{"compound": "Ti3Nb4Mo2", "space_group": "C2/m", "method": "r2SCAN", "average Bader volume per Ti atom [Å3]": 11.6, "average Bader volume per Nb atom [Å3]": 19.5, "average Bader volume per Mo atom [Å3]": 20.3}